Computed values

| compound | space group | system | method | remark | result |
|---|---|---|---|---|---|
| Σ99(771)[11̄0] symmetric tilt GB in fcc Rh | - | - | r2SCAN meta-GGA | not checked against measurements; a lower structure may exist; may depend on the cell's size | work of separation (W_sep) 4.15 J/m² |
| periodic (100) heterostructure of rutile-structured TiO₂ and ZrO₂ | - | period of 2 + 2 cation planes, relaxed to zero stress, Pc symmetry | HSE06 on r2SCAN+rVV10 geometries | not checked against measurements | calculated electronic band gap 4.0 eV |
| bare Cu(111) versus amorphous SiO2 with 4.1 OH per nm² | - | initial uptake of HfCl4 after the inhibitor 1,3-dimethylimidazol-2-ylidene (100 Pa; a layer with a one-molecule gap in each cell wherever it stays, which leaves SiO2 with none), precursor at 10 Pa | transition-state theory on r2SCAN+rVV10 (no better than guessing on published processes) | this method missed its lab check on sticking probabilities; first steps on ideal surfaces, not a film's selectivity; one patch of a glass that a learned potential made; the slab has a lower form; this approach missed its lab check on selectivity; uptake on Cu(111) is rough; uptake on SiO2 may be too high | decadic logarithm of the uptake rate ratio r(Cu(111))/r(SiO₂) at 150 °C -0.9 |
| HfO2 | Pca21 | interstitial Ag | HSE06 hybrid DFT | a further charge may be stable; a lower state may be missing; the carriers may be the host's own; this method missed its lab check | highest stable charge q 3 e; lowest stable defect charge state -1 e |
| tantalum metal | Im3̄m, No. 229 | under [110] uniaxial tensile stress | r2SCAN meta-GGA | - | interatomic distance for the most elongated Ta–Ta neighbor pair under 0% tensile strain 2.860 Å; interatomic distance for the most elongated Ta–Ta neighbor pair under 1% tensile strain 2.875 Å; interatomic distance for the most elongated Ta–Ta neighbor pair under 2.5% tensile strain 2.898 Å; interatomic distance for the most elongated Ta–Ta neighbor pair under 5% tensile strain 2.936 Å; interatomic distance for the most elongated Ta–Ta neighbor pair under 7.5% tensile strain 2.970 Å |
| clean Cu(111) surface | - | RuO4 adsorbed on a full inhibitor layer of butanethiol (bound by BuSH → C4H9S* + ½ H2; 6.1 per nm²), less one molecule per cell,, simulation cell cross-section 1.48 nm² | optB88-vdW//r2SCAN+rVV10 | not checked against measurements; its electronic state is in doubt | adsorption energy for molecular (undissociated) adsorption, negative if favorable -2.56 eV |
| the gas-phase dissociative ionization e⁻ + Mg(NMe2)(OH) → Mg(NMe2)⁺ + OH + 2 e⁻ | - | - | r2SCAN-D4//ωB97X-D3(BJ) | not checked against measurements; a ground state's spin is unsure | thermodynamic threshold (T = 0 K) 11.18 eV |
| amorphous In-Ga-Zn oxide (In:Ga:Zn = 3:2:1) | - | O atom (of a hydroxyl; neighbours Ga at 1.85 Å (which has 4 O), Zn at 2.18 Å (5 O); H at 0.972 Å; 0.97 Å from the defect) at interstitial H (charge +1; as a hydroxyl; nearest metals Ga at 2.4 Å, Zn at 2.5 Å, Ga at 3.1 Å, In at 3.2 Å and Zn at 3.7 Å) | r2SCAN ΔSCF | a learned potential made the glass; without the cell's charged background, about 0.2 eV higher per unit of positive charge | O 1s core-level binding energy shift relative to the O average in the defect-free film 1.94 eV |
| Ti substituting for Si at the (110) twin boundary in MnP-type NiSi | - | one solute atom per 0.68 nm² | r2SCAN meta-GGA | not checked against measurements; the fracture surfaces are metastable | Rice-Wang change in work of separation per solute atom, solute at its most stable site on either fracture surface (negative if embrittling) 0.29 eV; solute-induced change in work of separation, with the solute at its most stable site on either fracture surface 0.07 J/m²; energy to transfer the solute from a substitutional site in bulk NiSi to its most stable site on either fracture surface -0.66 eV |
| the Si adatom on Lu/Si-terminated CrB-type LuSi(001) | - | ideal cut | DFT (PBEsol) | the same calculation in r2SCAN missed its lab check on pure metals' adatoms; this ideal face wouldn't be stable in equilibrium | hopping barrier along [100] 1.49 eV; hopping barrier across [100] 1.98 eV |
| P42/nmc-phase HfO₂ whose cation sites are 6.25% B and whose O sites are 1.56% vacant, the vacancies compensating the dopant | - | cell and ions relaxed to zero stress, single Hf₃₀B₂O₆₃ SQS cell | DFT-LDA | not checked against measurements; the tetragonal cell is distorted, and is tetragonal only on average | smallest of the three pseudocubic lattice parameters 4.998 Å; length of the middle pseudocubic axis 5.010 Å; length of the longest pseudocubic cell edge 5.113 Å |
| amorphous WO3 with 4.1 OH per nm² (a model of tungsten's native oxide) | - | Mo(CO)6 adsorbed, 1.46 nm² cell | transition-state theory on rev-vdW-DF2//r2SCAN+rVV10 | not checked against measurements; one patch of a glass that a learned potential made | log10 of the molecular desorption rate constant in s⁻¹ at 150 °C 12.5 |
| free-standing rock-salt (Fm-3m) ZnO(110) slab with 7 cation layers | - | uncovered surfaces | one-shot HSE06 on r2SCAN+rVV10 orbitals and geometries | not checked against measurements; it may have no barrier to the lower form; only metastable; the k-mesh can miss a band edge | ionization energy averaged over both surfaces 6.17 eV; electron affinity averaged over both surfaces 4.58 eV; calculated electronic band gap (counting any surface states) 1.6 eV |
| (101) surface of α-cristobalite SiO₂ with a single-silanol density of 4.9 nm⁻² | - | Si atom (in Cl4HOSi2; bonded to O, Cl and Si, and to O of the surface) of the adsorbed product of the step O-Si(SiCl3)Cl2* + H2O → O-Si(SiCl3)Cl(OH)* + HCl (earlier: Si2Cl6 binds at O-H and loses Cl as HCl; SiCl3 = trichlorosilyl), coverage = 0.61/nm2 | r2SCAN ΔSCF on r2SCAN+rVV10 geometries | its lab check passed, but had no case like this; the product may have lower forms | E_B(Si 2p3/2) (adsorbate-free surface E_vac = 0, calibrated to one experimental line) 108.32 eV; ΔE_B(Si 2p3/2) relative to the substrate line -0.32 eV; ΔBE_initial(Si 2p3/2) vs. substrate peak 0.20 eV; final-state term of ΔE_B(Si 2p3/2) relative to the substrate peak -0.52 eV |
| antipolar Pbca phase of HfO₂ with Lu and Nb substituted on 3.12% and 3.12% of the cation sites, respectively | - | cell and ions relaxed to zero stress, single Hf₃₀LuNbO₆₄ SQS cell | r2SCAN meta-GGA | not checked against measurements | smallest of the three pseudocubic lattice parameters 5.008 Å; length of the middle pseudocubic axis 5.065 Å; length of the longest pseudocubic cell edge 5.231 Å |
| an isolated pair of neutral Na and Br atoms | - | lowest electronic state found, classical scattering by the repulsive part of the potential, by centre-of-mass energy | scalar-relativistic MP2 | not checked against measurements | cross section for momentum transfer at an energy of 100 eV 3.09 Å²; cross section for momentum transfer at an energy of 300 eV 1.78 Å²; cross section for momentum transfer at an energy of 1000 eV 0.880 Å²; cross section for momentum transfer at an energy of 3000 eV 0.399 Å² |